- full-Heusler Fe2NbGa (space group Fm-3m): DFT (r2SCAN) maximum local magnetic moment 2.21 μB, volume magnetization μ$_{0M}$ 0.00 T, absolute DOS spin polarization at E$_{F}$ 0.0 %, energy gain of the FM state over the most stable alternative spin configuration -194 meV per magnetic atom
- zinc-blende cobalt monoxide (space group F$\bar{4}$3m, cubic): r2SCAN+U FM stabilisation energy with both spin configurations on a common structure -94.1 meV per magnetic atom, change in ferromagnetic stabilization energy per 1% increase in volume 4.30 meV per magnetic atom, relative volume difference between parallel and antiparallel spin alignments (parallel minus antiparallel) 1.87 %, moment magnitude with parallel spin alignment relative to that with antiparallel alignment 1.03
- Rb₂WBr₆ (rubidium tungsten bromide) (space group P4/mnc): r2SCAN+U+rVV10 D$_{calc}$ 4.81 g/cm³, E$_{hull}$ (compound itself excluded from the hull) -88 meV per atom
- Mn$_{2}$Br$_{3}$Cl (space group P2$_{1}$, monoclinic): a study of an altermagnet's splitting in HSE06 (with r2SCAN+U+rVV10's k-mesh correction) HSE06 mean altermagnetic band splitting 0.060 eV
- LaSeBr (space group R$\bar{3}$m, rhombohedral): HSEsol ΔE$_{f}$ -2.2 eV/atom
- FeIrGe (space group F$\bar{4}$3m, cubic), double counting: fixed, kelvin: 600: PBEsol+DMFT at 600 K with a fixed double counting DMFT magnetic-ion character of the band-edge states (lesser of the two edge values, 0 if there is no gap or a broad band defines it) 0.0 %
- ThSCl$_{2}$ (space group Pnma, orthorhombic), without spin polarization: r2SCAN+D4 ΔE$_{f}$ -2.3 eV/atom
- Au$_{6}$SeS$_{3}$ (space group P1, triclinic), compare: mixture: PBE against the same mixture ΔE$_{PBE}$ vs. competing-phase mixture 27 meV per atom
- TlHg2SbTe4 (space group P-3m1): r2SCAN+rVV10 ΔE$_{f}$ -0.2 eV/atom
- LaScS$_{3}$ (space group Pnma, orthorhombic): r2SCAN+rVV10 D$_{calc}$ 4.11 g/cm³, E$_{hull}$ (compound itself excluded from the hull) -25 meV per atom, cohesive energy (E$_{coh}$) 5.95 eV/atom
- Gd$_{6}$Hg$_{2}$N (space group P4/mmm, tetragonal): DFT (r2SCAN) magnetic moment 5.1 μB per atom
- Ti2FeCu (space group Fm-3m): DFT-PBE D$_{calc}$ 6.52 g/cm³, E$_{hull}$ (compound itself excluded from the hull) 88 meV per atom, cohesive energy (E$_{coh}$) 4.95 eV/atom, DOS at the Fermi level 0.78 per eV per atom
- Li$_{2}$YBS$_{4}$ (space group I$\bar{4}$2m, tetragonal): DFT (r2SCAN) ΔE$_{f}$ -1.4 eV/atom
- BaLa2ThO6 (space group P-3m1), gap: HSE06, wavelength: 589, thickness: 500: an independent-particle absorption spectrum (r2SCAN, shifted to HSE06's gap) theoretical absorption onset relative to the band gap 0.13 eV, spread in the absorption edge across light polarizations 0.16 eV, optical absorption coefficient α at 589 nm 0.00 per μm, maximum theoretical power conversion efficiency (PCE) of a solar absorber layer 500 nm thick 0.0 %, real part of the complex refractive index at 589 nm 2.05, double refraction for 589 nm light 0.007
- PdHg4 (space group Im-3m), no spin: r2SCAN+rVV10 D$_{calc}$ 12.48 g/cm³, cohesive energy (E$_{coh}$) 1.60 eV/atom, DOS at the Fermi level 0.235 per eV per atom
- GaGeI$_{3}$Br$_{2}$ (space group P$\bar{1}$, triclinic): r2SCAN+D4 lattice energy U$_{L}$ 203.1 kJ/mol